First-principles data

1. monoclinic hafnium(IV) oxide, diffusion of interstitial Cr, path: the lowest for long-range travel along one line, charge +3: HSE06 (remark: a rival form or path lies close; the supercell may bias an open shell's anisotropy; not checked against measurements) ∂E_m/∂ε_biax in the (001) plane, tensile strain positive -161 meV/%, strain derivative of the migration barrier for uniaxial stress along [100] (tensile strain positive) -36 meV/%